DFT results

| formula | symmetry | case | theory | remark | surface energy [J/m²] |
|---|---|---|---|---|---|
| RbCa2Cl5 | Immm | (100) surface, 4.2 Å film | DFT-PBEsol | - | 0.18 |
| LaAuIn | Pnma | (001) surface, 12.3 Å film | DFT-HSE06 | doubtful: it includes the strain energy of another functional's geometry | 1.06 |
| (110) Ir₂Si surface | Fm-3m | film 11.9 angstroms in thickness | DFT-r2SCAN | - | 2.23 |
| (10-10) AgAu₂Ca₃In₃ surface | P-62m | film 13.7 angstroms in thickness | PET-OMat-S (machine-learned potential) | - | 0.74 |